SCAN+rVV10 predicts that a 2D sheet of PtS2 (platinum(IV) sulfide) [Pbca] (2-layer) has a valence band maximum below the vacuum level of 5.67 eV.
r2SCAN meta-GGA predicts that Y3CTe [Cmcm] has a V/N of 23.6 A^3/atom.
r2SCAN+rVV10 predicts that Sb on the Se site in Cu3NbSeTe3 [R3m] (sublattice concentration 1/4) (remark: doubtful: it includes the strain energy of another functional's geometry) has a substitutional energy of 2.01 eV.
r2SCAN meta-GGA predicts that Cd on the Sc site (site 2 of 3) in monoclinic scandium(III) oxide (sublattice concentration 1/18) has a cell length a of 13.33 angstrom, a b of 3.198 angstrom, a lattice parameter c of 8.029 angstrom, a mean distance between the dopant and its 6 nearest neighbours of 2.266 angstrom and an atomic volume change ΔΩ/Ω0 of 1.321 %.
GW (G₀W₀@r2SCAN) predicts that WMo2S6 [Cm] has a calculated band gap of 1.34 eV.
r2SCAN meta-GGA gives LaYSc2Cu4O8 [C2/m] (remark: doubtful) a directionally averaged hole effective mass (harmonic mean) of 3.305 m0.
WC predicts that Na3Bi3ZrS8 [R-3m] has a calculated band gap of 1.76 eV.
rev-vdW-DF2 predicts that a (110) slab of Ba2Pt3 (thickness ~7 Å, Pd replacing the outermost Pt atoms) has an average DOS within approximately ±0.2 eV of the Fermi level of 0.457 states/eV per atom.